Calculated properties

Formula & Symmetry & Functional & Bader partial charge averaged over Sr sites [e] & Bader partial charge averaged over Ni sites [e] & Bader partial charge averaged over Sn sites [e] \\
\hline
SrNi$_{4}$Sn$_{6}$ & I-42m, No. 121 & r²SCAN & 1.31 & -0.38 & 0.03 \\